First-principles data

copper(II) tetrachlorogallate [P21/c, #14]; r²SCAN+rVV10 shifted to the HSE06 gap; refractive index at 589 nm in a direction 31° from the a axis 1.75; refractive index for 589 nm light polarised parallel to the b-axis 1.78; refractive index at 589 nm at 34° to the c axis 1.84
S3 Sc1 U1 [Cmcm, #63]; r²SCAN shifted to the HSE06 gap; refractive index n along [100] at λ = 589 nm 2.44; refractive index for 589 nm light polarised parallel to the b-axis 2.59; RI at 589 nm (along c) 2.80
AgV2O6H [C2/c]; r²SCAN shifted to the HSE06 gap; refractive index at 589 nm at 5° to the c axis 2.07; refractive index for 589 nm light polarised parallel to the b-axis 2.24; refractive index at 589 nm nearly parallel to a* 2.30
Au2 Bi2 Rb3 Tl1 [Pm, #6]; r²SCAN shifted to the HSE06 gap + SOC; refractive index at 589 nm in a direction 20° from the a axis 2.55; refractive index for 589 nm light polarised parallel to the b-axis 3.52; refractive index at 589 nm at 42° to the c axis 3.56
O32 V1 Zr15 [P1, #1]; r²SCAN+U shifted to the HSE06 gap; refractive index at 589 nm at 4° to the c axis 2.08; index of refraction at 589 nm along a principal axis tilted 22° from b 2.15; refractive index at 589 nm in a direction 20° from the a axis 2.16
yttrium selenide fluoride [Cmcm, #63]; r²SCAN shifted to the HSE06 gap; refractive index n along [100] at λ = 589 nm 2.59; refractive index for 589 nm light polarised parallel to the b-axis 2.06; RI at 589 nm (along c) 2.13
Li3CaCrN3 [R-3]; r²SCAN shifted to the HSE06 gap; index of refraction at 589 nm for light polarized perpendicular to the c-axis 2.69; RI at 589 nm (along c) 4.51
Fe3 Se1 Te2 [Cmm2, #35]; r²SCAN+rVV10 shifted to the HSE06 gap; refractive index n along [100] at λ = 589 nm 5.82; refractive index for 589 nm light polarised parallel to the b-axis 4.34; RI at 589 nm (along c) 3.38